Compound, Symmetry, Case, Functional, Result
tetragonal Ag1 Cu5, P4/mmm, -, isotropic Eliashberg theory in r2SCAN, superconducting Tc within the isotropic approximation to Eliashberg theory 0.0 K
La3Au8Al3, Immm, -, isotropic Eliashberg theory in r2SCAN, superconducting Tc within the isotropic approximation to Eliashberg theory 0.8 K
tetragonal Ni4 Si1, I4/m, -, isotropic Eliashberg theory in r2SCAN, superconducting Tc within the isotropic approximation to Eliashberg theory 0.0 K
monoclinic Hf4 N8 Sc3, C2/m, -, isotropic Eliashberg theory in r2SCAN, superconducting Tc within the isotropic approximation to Eliashberg theory 0.0 K
trigonal Al2 Ge2 Tm1, P-3m1, -, isotropic Eliashberg theory in r2SCAN, superconducting Tc within the isotropic approximation to Eliashberg theory 0.0 K
orthorhombic Si3 Sr2 Zn1, Imm2, spin-orbit: if heavy, isotropic Eliashberg theory in r2SCAN, superconducting Tc within the isotropic approximation to Eliashberg theory 1.8 K
Ca2YO3, Immm, -, isotropic Eliashberg theory in r2SCAN, superconducting Tc within the isotropic approximation to Eliashberg theory 0.4 K
rhombohedral C3 Ta2 Zr2, R-3m, spin-orbit: if heavy, "Eliashberg theory (on r2SCAN's linear response, with PBEsol's spin-orbit correction)", "superconducting Tc within the isotropic approximation to Eliashberg theory 0.0 K; superconducting transition temperature from anisotropic Eliashberg theory in r2SCAN, including any correction for spin-orbit coupling 0.0 K; electron-phonon mass enhancement parameter λ 0.32; ω_log (r2SCAN, with any SOC correction) 35.6 meV; Sommerfeld constant from r2SCAN with any spin-orbit coupling correction included 4.97 mJ/(mol K²); λ⟨ω²⟩ (r2SCAN, with any SOC correction) 803 meV²"